{"compound": "Cu2ZrCl6", "space_group": "P-1", "method": "DFT-HSE06", "computed direct gap E_g^dir [eV]": 2.86}
{"compound": "orthorhombic KHClF", "space_group": "Ima2", "method": "DFT-r2SCAN", "computed E_gap [eV]": 5.80}
{"compound": "tetragonal CeCaLi2F8", "space_group": "I-4", "method": "r2SCAN+rVV10", "maximum n⁷p²/(ρv) for Brillouin scattering [10⁻⁹ m² s/kg]": 37.8, "pressure coefficient of the mean refractive index [10⁻³ per GPa]": 3.15, "largest stress-optical coefficient [per TPa]": 11.2, "maximum acousto-optical figure of merit n⁶p²/(ρv³) for longitudinal sound waves [10⁻¹⁵ s³/kg]": 1.09}
{"compound": "orthorhombic lithium thiocyanate", "space_group": "Cmcm", "method": "r2SCAN+rVV10", "volume per atom [A^3/atom]": 16.8}
{"compound": "NaHf3P4", "space_group": "R-3m", "method": "DFT-PBEsol", "room-temperature resistivity [μΩ cm]": 58.9}
{"compound": "rhombohedral Sn2SeI2", "space_group": "R-3m", "method": "r2SCAN+rVV10 with independent particles and r2SCAN+rVV10's gap, where absorption reaches 1 per μm", "absorption onset (α = 1 μm⁻¹) [eV]": 1.48}
{"compound": "monoclinic PtRuLa6", "space_group": "P2_1/m", "method": "DFT-PBEsol", "formation energy from the elements [eV/atom]": -0.39}
{"compound": "orthorhombic ThYS4Br", "space_group": "Pmm2", "method": "rev-vdW-DF2", "magnetic moment per atom [μB/atom]": 0.00}
{"compound": "cubic HgKSbSe3", "space_group": "P2_13", "method": "r2SCAN+rVV10", "volume per atom [A^3/atom]": 35.3}
{"compound": "tetragonal Hf3GeO8", "space_group": "I-42m", "method": "DFT-r2SCAN", "density [g/cm3]": 9.43, "decomposition energy (negative if stable) [meV/atom]": 12, "cohesive energy per atom [eV/atom]": 7.11}
{"compound": "Sc2Nb3", "space_group": "I4/mmm", "system": "wavelength: 633, thickness: 10", "method": "DFT-PBE", "C* (CIE L*C*h)": 4, "planar-surface α_s [%]": 36, "VLT of a 10 nm film [%]": 23, "width of the photon-energy range with indefinite permittivity [eV]": 0.00}
{"compound": "orthorhombic sodium ditelluride", "space_group": "Pbam", "method": "r2SCAN+rVV10 with independent particles and HSE06's gap, at long wavelengths", "independent-particle birefringence Δn in the long-wavelength limit": 1.843, "n(0) (IPA)": 3.24}
{"compound": "trigonal CdNdOBr3", "space_group": "P-3m1", "method": "DFT-r2SCAN", "density [g/cm3]": 5.20, "decomposition energy (negative if stable) [meV/atom]": 27}
{"compound": "monoclinic LuH6P3O6", "space_group": "C2/m", "method": "DFT-HSE06", "computed E_gap [eV]": 6.73}
{"compound": "LaRh2Ge2", "space_group": "I4/mmm", "method": "r2SCAN+rVV10", "formation energy from the elements [eV/atom]": -0.97}
{"compound": "K4Li3Be3(BF4)F12", "space_group": "P-43n", "method": "r2SCAN+rVV10", "formation energy from the elements [eV/atom]": -3.31}
{"compound": "orthorhombic potassium niobate", "method": "DFT-r2SCAN", "density [g/cm3]": 4.59, "decomposition energy (negative if stable) [meV/atom]": -65, "cohesive energy per atom [eV/atom]": 5.94, "experiment": "density = 4.617 g/cm³ (orthorhombic)"}
{"compound": "cubic Y3Te4", "space_group": "Pm-3m", "method": "PBEsol with the coupling to phonons", "electronic specific heat coefficient γ [mJ/(mol K²)]": 5.00}
{"compound": "tetragonal NiLaN", "space_group": "P4_2/mmc", "method": "r2SCAN+rVV10", "density [g/cm3]": 7.20, "decomposition energy (negative if stable) [meV/atom]": 96, "cohesive energy per atom [eV/atom]": 5.63, "N(E_F) [per eV per atom]": 0.32}
{"compound": "tetragonal CdBa2O2F2", "space_group": "I4/mmm", "method": "r2SCAN+rVV10", "magnetic moment per atom [μB/atom]": 0.00}
{"compound": "rhombohedral LiSbTe2", "space_group": "R-3m", "system": "temperature: 300, carriers: holes, doping: 19", "method": "phonons at Γ and the response to a field (r2SCAN+rVV10)", "total (electronic + ionic) dielectric constant passed to AMSET": 273.9, "effective polar optical phonon energy [meV]": 24}
{"compound": "tetragonal OsRuLu4", "space_group": "P4/mmm", "method": "linear response in PBEsol", "electron-phonon coupling constant λ": 0.13}
{"compound": "tetragonal Hg2Ti2O9P2", "space_group": "I4/m", "method": "an independent-particle absorption spectrum (r2SCAN+rVV10, shifted to HSE06's gap)", "independent-particle electronic dielectric constant": 5.14, "independent-particle birefringence Δn in the long-wavelength limit": 0.731, "n(0) (IPA)": 2.27, "spread in the absorption edge across light polarizations [eV]": 0.01, "computed absorption onset relative to the band gap [eV]": 0.05}
{"compound": "In2GaAlO6", "space_group": "P-6m2", "method": "a calculation of effective masses (r2SCAN on HSE06's structure, without spin-orbit coupling)", "lowest hole effective mass in any crystal direction [m₀]": 3.57, "effective hole mass m_h* along the direction of largest mass [m₀]": 4.17, "VB1–VB2 splitting at the VBM [eV]": 0.43, "smallest vertical gap to the next band up among states near the conduction band edge [eV]": 1.82, "minimum VB1–VB2 splitting over states near the VBM [eV]": 0.24}
{"compound": "monoclinic PtPdAs4", "space_group": "P2_1/c", "method": "r2SCAN+rVV10", "computed E_gap [eV]": 0.00}
{"compound": "ThRuSi3", "space_group": "I4mm", "method": "PBEsol, at 300 K with vibrations", "vibrationally corrected PBEsol equilibrium volume at 300 K [A^3/atom]": 17.48}
{"compound": "trigonal Zn2MgO3", "space_group": "P-3m1", "system": "temperature: 300, carriers: electrons, doping: 19", "method": "AMSET in r2SCAN", "μ_e (AMSET, 300 K) [cm2/V·s]": 210, "thermoelectric power from AMSET for 10¹⁹ electrons/cm³ at 300 K [uV/K]": -107, "peak n-type thermoelectric power factor S²σ at 300 K from AMSET [μW/(cm K²)]": 3.4}
{"compound": "tetragonal Pt4Sr2As3", "space_group": "I-4m2", "method": "DFT-r2SCAN", "planar-surface α_s [%]": 50, "plasmonic figure of merit −ε′/ε″ at 633 nm": 0.00, "reflectance at 633 nm [%]": 48, "light transmittance τ_v of a layer of thickness 10 nm under daylight illumination [%]": 35}
{"compound": "chalcopyrite cadmium silicon phosphide", "method": "DFT-r2SCAN", "magnetic moment per atom [μB/atom]": 0.00}
{"compound": "tetragonal AlGaRu", "space_group": "I4mm", "method": "DFT-r2SCAN", "rms group velocity of electrons at the Fermi energy [10⁵ m/s]": 2.58}
{"compound": "monoclinic thallium tetrachlorozincate", "space_group": "P2_1/c", "method": "r2SCAN+rVV10", "volume per atom [A^3/atom]": 27.8}
{"compound": "δ-aluminum oxyhydroxide", "space_group": "Pmn2_1", "system": "gap: G0W0", "method": "the Bethe-Salpeter equation (on r2SCAN's bands)", "lowest singlet exciton binding energy from the Bethe–Salpeter equation [eV]": 0.537, "E(first bright exciton) − E(S_1) [meV]": 0.000, "total oscillator strength density of the lowest-lying bright exciton [per nm³]": 1.84, "singlet–triplet exchange splitting of the lowest exciton [meV]": 85.8}